DFT results

| Crystal | Space group | System | Method | Remark | Apparent basal-plane diffusion activation energy at 300 °C, Cu antisite–vacancy complex mechanism, formation plus migration [eV] | Effective E$_{a}$ of diffusion by the divacancy mechanism at 300 °C, basal plane, sum of formation and migration energies [eV] |
|---|---|---|---|---|---|---|
| CuAl$_{2}$ | I4/mcm | 0.2 atomic percent excess aluminum | PBEsol + dilute-defect thermodynamics | the same calculation in r2SCAN missed its lab check on diffusion in compounds; a lower path may exist | 3.56 | 2.65 |